DFT results

silver [Fm-3m], C at a vacancy trap site, C with 6 neighboring Ag, incl. vacancy formation, μ_C from diamond by PBEsol on rescaled r²SCAN geometries (remark: not checked against measurements; a site further from the vacancy may bind it more) -> solution energy (without zero-point energy) 4.73 eV